Computed values

amorphous In-Zn-O with In:Zn = 5:1, O atom (bonded to 4 In; 3.15 Å from the defect) at interstitial H (charge -1; as H on metal; nearest metals In at 1.9 Å, In at 1.9 Å, In at 3.1 Å, In at 3.3 Å and Zn at 3.4 Å) by LAK on r²SCAN geometries (remark: such values missed their lab check; a learned potential made the glass; usually not the lowest form at this charge) -> ¹⁷O C_Q -2.15 MHz
amorphous InGaZnO_x (In/Ga/Zn molar ratio 1/3/2), Ga atom (bonded to 4 O; 2.43 Å from the defect) at an O vacancy holding two H (charge +2; as one H on metal and a hydroxyl; the missing O was bonded to 1 Ga and 3 Zn; nearest metals Zn at 1.8 Å, Zn at 1.9 Å, Ga at 2.2 Å, Zn at 2.9 Å and Ga at 3.3 Å) by HSE06 on r²SCAN geometries (remark: such values missed their lab check; a learned potential made the glass) -> ⁷¹Ga quadrupolar coupling constant C_Q -12.9 MHz
amorphous InGaZnO_x (In/Ga/Zn molar ratio 1/2/1), O atom (bonded to 2 Ga and 1 Zn; 3.39 Å from the defect) at an O vacancy (charge +2; the missing O was bonded to 2 Ga and 1 Zn; nearest metals Ga at 2.5 Å, Zn at 2.7 Å, Ga at 2.7 Å, Ga at 2.9 Å and Ga at 3.1 Å) by LAK on r²SCAN geometries (remark: such values missed their lab check; a learned potential made the glass) -> ¹⁷O C_Q 5.15 MHz
zinc oxide, (N_O–Ag_Zn) defect complex, charge +3, spin 1/2, about Cs symmetry, nucleus: O with 1 N at 1.23 Å, 1.23 Å from the atom with the most spin by r²SCAN on HSE06 geometries -> ¹⁷O quadrupolar coupling constant CQ -6.64 MHz, site spin magnetisation (Voronoi-cell integration) 0.304 electrons
dinickel silicide [Pnma], point defect Na_Ni, energetically preferred site among the inequivalent ones by DFT-r2SCAN -> q_Bader(Na) 0.75 e, Na site moment, m(Na) 0 Bohr magnetons, trace of the relaxation volume tensor 8.8 Å³, nearest Na–Si separation 2.54 Å, nearest Na–Ni separation 2.57 Å
F/Si(100)-(2×1) (1 ML, one F per dimer atom), F atom (in F4S, which has no bond to the surface; bonded to S; F-S 1.75 Å; one of 2 alike) of reacted SF6 (split into F4S (with no bond to the surface) and 2 × F (on Si)), adsorption density 0.85 nm⁻² by PBEsol ΔSCF on r²SCAN+rVV10 geometries (remark: its lab check passed, but had no case like this; other products may be lower) -> F 1s binding energy (referenced to the vacuum level of the adsorbate-free surface, calibrated to one measured line) 691.03 eV
*HCHO → *HCO + *H on Rh(111) predosed with fluorine to 11.9 atoms nm⁻², lateral cell area: 1.01 nm² by RPBE//rev-vdW-DF2 (remark: an adsorbed state may be short-lived; the barrier may be too high, as the path starts above the reactants' lowest state; only an estimate, as no saddle converged) -> reverse reaction barrier with respect to separately adsorbed products 0.19 eV
ordered Ga0.875Al0.125As [F-43m], point defect Ca_Ga, ordered alloy, 24g, As×4 at 2.46 Å on average by DFT-r2SCAN -> r_min(Ca–As), charge state q = 0 2.73 Å, Ca dopant offset from the lattice site at q = 0 0.58 Å, r_min(Ca–As), charge state q = -1 2.71 Å, Ca dopant offset from the lattice site at q = -1 0.08 Å